DFT results

Formula, System, Theory, Remark, Result
Al(CH3CH(CH2)CH3)3F* → Al(CH3CH(CH2)CH3)2F* + CH3CH(CH2)CH3* on the Al-terminated Al3Ta(110) surface, -, RPBE//rev-vdW-DF2, this method puts whole depositions too far uphill, reaction energy with each species adsorbed separately -0.36 eV
polar orthorhombic (Pca21) HfO2 with uncompensated vacancies on 1.56% of the O sites, "(001) film at +2% biaxial strain, Hf32O63 cell, uniform polarization reversal with the polar and spacer layers swapping roles", LDA, not checked against measurements, "ΔE_sw (switching barrier) 37.6 meV per formula unit; ΔE(reversed − initial), same dopant site occupancy 9.1 meV per formula unit; P_sp (half the switching charge along c) 51.7 μC/cm2"
Ga diffusion along the Σ9 (221)[1-10] symmetric tilt grain boundary in fcc Al, -, RPBE, the same calculation in r2SCAN missed its lab check, "total activation energy for diffusion along [1-10] 0.68 eV; total activation energy for diffusion along [11-4] 0.70 eV; activation energy in the easiest direction minus the bulk value -0.49 eV; Q_gb − Q_v + E_seg (minimum over directions, E_seg < 0 for segregation) -0.65 eV"
a shorted capacitor of polar (Pca21) Hf0.5Zr0.5O2 (001) between IrAl(110) electrodes, "8 cation planes thick, ordered alloy, CsCl-type IrAl strained to fit the film, abrupt single-domain model, polarization counted from cubic fluorite, polarized from bottom to top, with one O moved from the film's outermost layer into the electrode at the bottom interface, one per 79 Å², neutral cell", PBEsol with a finer k-mesh on r2SCAN+rVV10 geometries, not checked against measurements; an unfinished lab check has two electrodes in the wrong order, energy cost of moving the O atom from the film into the electrode 2.66 eV
the reaction Ru(dmbd)(CO)3* + O* → Ru(CO)3* + CH3C(CH2)C(CH2)(CH3)O* on Ru(0001), "dmbd: 2,3-dimethylbutadiene", harmonic transition-state theory on optB88-vdW//rev-vdW-DF2, "the same calculation in rev-vdW-DF2 missed its lab check on barriers; a ligand is bound by another atom than usual; only an estimate, as no saddle converged", base-10 logarithm of the per-site forward rate constant in s⁻¹ at 200 °C and unit coverages -10.7; base-10 logarithm of the per-site forward rate constant in s⁻¹ at 300 °C and unit coverages -6.3; base-10 logarithm of the per-site forward rate constant in s⁻¹ at 400 °C and unit coverages -3.2
gas-phase reaction Hf(CH3O)3Cp + HOSiH2OSiH2OH → Hf(OSiH2OSiH2OH)(CH3O)3 + CpH, second reactant: a molecular model of a pair of neighbouring silanols; surface modeled: silica, transition-state theory with Eckart tunneling on PW6B95-D3(BJ)//ωB97X-D3(BJ), "not checked against measurements; a proton relay through the neighboring OH wasn't searched, and can be far lower; another of the model's groups binds in the highest saddle, which may lie too low", decadic logarithm of the reaction rate constant in cm³ per molecule per second at 100 °C in the high-pressure limit -17.2; decadic logarithm of the reaction rate constant in cm³ per molecule per second at 200 °C in the high-pressure limit -17.2; decadic logarithm of the reaction rate constant in cm³ per molecule per second at 300 °C in the high-pressure limit -17.1; decadic logarithm of the reaction rate constant in cm³ per molecule per second at 400 °C in the high-pressure limit -17.1
atomic F adsorbed on α-cristobalite SiO2(101) with 4.9 Si-CH3 per nm², coverage of 0.61 nm⁻², rev-vdW-DF2//r2SCAN+rVV10, "not checked against measurements; at best metastable, as a reacted form is lower in r2SCAN+rVV10; a bond of the surface opens", "E_slab+ads − E_slab − E_ads,free -0.91 eV; adsorption energy with respect to 1/2 F2(g) 0.27 eV"
amorphous In-Ga oxide (In:Ga = 2:1), "In atom (bonded to 5 O; to 6 O without the defect; 2.65 Å from the defect) at an O vacancy (charge +2; the missing O was bonded to 3 In and 1 Ga; nearest metals Ga at 2.1 Å, In at 2.4 Å, In at 2.6 Å, Ga at 3.2 Å and In at 3.3 Å)", r²SCAN, "such values missed their lab check, which had only other elements; a learned potential made the glass; the sign means little, as η is near 1", quadrupole coupling constant C_Q of ¹¹⁵In -189 MHz; asymmetry parameter η of the electric field gradient tensor 0.90